Q: What does HISS give for trigonal Sn2PtSe6 [P-31m, No. 162]?
A: The computed maximum bandgap in the neighbourhood of the Fermi energy is 1.734 eV and the computed HOMO-LUMO energy gap ΔE_HL is 1.734 eV.

Task: estimate the vdW-DF-C09 result for lanthanum replacing zirconium (site 1 of 2) in monoclinic BaSr3Zr4O12 [Pm, No. 6] (substitution level 1/8) (remark: doubtful: the moment doesn't fit the electron count, so bands are partly filled on this k-mesh).
Answer: computed maximum bandgap in the neighbourhood of the Fermi energy 3.383 eV and computed HOMO-LUMO energy gap ΔE_HL 0.000 eV

Q: What does HLE16 give for triclinic PbCdSn2Se4 [P-1, No. 2]?
A: The computed maximum bandgap in the neighbourhood of the Fermi energy is 1.142 eV and the computed HOMO-LUMO energy gap ΔE_HL is 1.142 eV.

Q: What does BLYP give for rhombohedral Sr4IrO6 [R-3c, No. 167]?
A: The computed maximum bandgap in the neighbourhood of the Fermi energy is 2.297 eV and the computed HOMO-LUMO energy gap ΔE_HL is 0.000 eV.

Q: What does HISS give for hafnium replacing niobium in orthorhombic NbVO5 [Pmn2_1, No. 31] (Hf doping level: 25%)?
A: The computed maximum bandgap in the neighbourhood of the Fermi energy is 3.929 eV, the computed HOMO-LUMO energy gap ΔE_HL is 3.929 eV, the net spin magnetic moment per cell is 1 μB and the largest on-site spin moment is 0.869 μB.

Task: estimate the DD-RSH-CAM result for rhombohedral RbYTl2Cl6 [R3, No. 146].
Answer: computed maximum bandgap in the neighbourhood of the Fermi energy 6.933 eV and computed HOMO-LUMO energy gap ΔE_HL 6.933 eV

Task: estimate the GW (G0W0@r2SCAN) result for Nb6Mn3O11 [P-3m1] (remark: not the ground state).
Answer: computed maximum bandgap in the neighbourhood of the Fermi energy 0.980 eV and computed HOMO-LUMO energy gap ΔE_HL 0.980 eV

Task: estimate the HSE06 hybrid DFT result for antimony replacing selenium in rhombohedral TiSn3S6Se2 [R-3m, No. 166] (substitution level 1/4).
Answer: computed maximum bandgap in the neighbourhood of the Fermi energy 0.497 eV and computed HOMO-LUMO energy gap ΔE_HL 0.000 eV